Calculated properties

Q: What does r2SCAN give for an In atom (neighbours O at 2.05, 2.07, 2.11, 2.15 and 2.17 Å; nearest metal Zn at 3.05 Å; 3.72 Å from the defect) at interstitial H (charge 0; as H on metal; nearest metals Zn at 1.8 Å, In at 2.7 Å, In at 3.0 Å, Zn at 3.4 Å and Zn at 3.5 Å) in amorphous InGaZnO4 of low density (5.24 g/cm³) (remark: a learned potential made the glass; this form is never the stable one in HSE06)?
A: The s-like net spin within the atom's PAW radius is -0.001 electrons, the spin-up minus spin-down p occupancy of the atom's PAW sphere is -0.001 electrons and the d spin density integrated over the atom's PAW sphere is 0.001 electrons.